Computed values

Compound  Space group  Method  Formation energy [eV per atom]
AuInSe2  R-3m  mBEEF  -0.14